compound  system  theory  remark  ΔE_seg for the most stable segregation site, bulk Ru substitutional reference (negative = attractive) [eV]
Ti at the symmetric [1-100] tilt grain boundary with (11-23) boundary plane in hcp Ru  1 solute atom per 0.83 nm²  RPBE  the same calculation in r2SCAN missed its lab check  -0.79